DFT results

At the HSE06 level, an N vacancy with added F near the interface of Si3N4 on Si(001) (2.1 Å into the amorphous Si3N4 from interface 1) (remark: one site in one model; this method missed its lab check) shows an isotropic Si-29 hyperfine coupling of the atom with the most spin (charge state -1) of -1072.0 MHz.
According to PBEsol, the band of the O-H stretch of OH bonded to Si and Zr (one mode per cell) at the reacting site before the step Zr-O-H* + HfCl4 → Zr-O-HfCl3* + HCl (earlier: ZrCl4 binds at O-H and loses Cl as HCl, then H2O replaces the grafted group's Cl with OH, releasing HCl (three times)) on SiO2(101) (α-cristobalite, 4.9 single silanols/nm²) (1.6 nm² cell) (remark: such values missed their lab check in r2SCAN+rVV10) has a harmonic wavenumber of 3548 cm-1.
At the HSE06 level, Ag incorporated on the Si sublattice in zinc-blende SiGe (an ordered alloy, charge 0, spin 1/2, about Cs symmetry, nucleus: Si with 4 Ge at 2.40 to 2.42 Å, 2.4 Å from the atom with the most spin, mean of 2 alike) (remark: not the lowest state that a search found; not HSE06's ground state; may be spin-contaminated; sensitive to the k-mesh) shows a net spin on the atom (in its Voronoi cell) of -0.008 electrons, a net s spin on the atom (in its PAW sphere) of -0.002 electrons, a net p spin on the atom (in its PAW sphere) of -0.007 electrons and a net d spin on the atom (in its PAW sphere) of 0.002 electrons.
According to PW6B95-D3(BJ)//ωB97X-D3(BJ), the gas-phase protolysis Si(CH3)3(NH2) + NH3 → Si(CH3)2(NH2)2 + CH4 has a reaction enthalpy at 298 K of -68.4 kJ/mol.
According to r2SCAN-D4/SMD//B3LYP-D4, the oxidation of the Si–Si bond in the silicon cluster model Si(OH)3-SiH(SiH3)2 by HO2⁻ in aqueous solution (3 further explicit waters, etchant at 1 mol/L, multistep oxidation) (remark: this method missed its lab check; the change with temperature is unreliable) has a log10 of the Eyring rate per bond in s⁻¹ (80 °C, 1 mol/L of etchant) of 7.3.
At the r2SCAN level, an O atom (bonded to 1 In and 2 Ga; 2.52 Å from the defect) at an O vacancy holding one H (charge +1; as H on metal; the missing O was bonded to 1 In and 2 Ga; nearest metals Ga at 1.6 Å, In at 2.2 Å, Ga at 2.8 Å, In at 3.4 Å and Ga at 3.6 Å) in indium gallium oxide (amorphous, 1 In per 1 Ga) (remark: not checked against measurements; a learned potential made the glass; includes a lasting rearrangement of the glass; without the cell's charged background, about 0.2 eV higher per unit of positive charge; with the core hole its sign may differ) shows an initial-state O 1s binding-energy shift (relative to its element's mean in the defect-free film) of 0.13 eV and an initial-state O 1s binding-energy shift (relative to the same atom without the defect) of 0.50 eV.
According to HSE06, an N atom (bonded to 2 Si at 1.63 Å with an angle of 121°; 3.8 Å from the defect's centre; 3.4 Å into the amorphous Si3N4 from the interface) at a Si dangling bond (backed by three N) with B in place of the Si (charge -2; 6.6 Å into the amorphous Si3N4 from the interface) in a stack of SiO2 on Si3N4 (remark: one small model of the interface; its carriers may lie in a trap of the stack's own) has an intrinsic-atomic-orbital (IAO) charge of N (ground state) of -1.20 e.
According to PBEsol ΔSCF on HSE06 geometries, a C atom (bonded to 1 H at 1.11 Å and 3 Si at 1.94 to 1.98 Å; bonded to the added H; 3.8 Å into the 4H-SiC from the interface) at interstitial H (charge +1; 4.8 Å into the 4H-SiC from the interface) in a stack of SiO2/4H-SiC(11-20) system with nitrogen incorporation (remark: atoms' shifts narrowly missed their lab check; one small model of the interface) has a core-level C 1s binding-energy shift (relative to the mean line inside the 4H-SiC without the defect) of 1.49 eV, an initial-state part of the C 1s shift (relative to the mean line inside the 4H-SiC without the defect) of 1.46 eV and a final-state (screening) part of the C 1s shift (relative to the mean line inside the 4H-SiC without the defect) of 0.03 eV.